Simulation summary

Formula & Space group & Theory & Remark & Result \\
\hline
Y2Co2In & P4/mbm & LDA & doubtful & net magnetization 0.08 μB per atom \\
CaPdPt2Sr3 & R3m, rhombohedral & PET-OMat-S (machine-learned potential) & - & incompressibility 42 GPa \\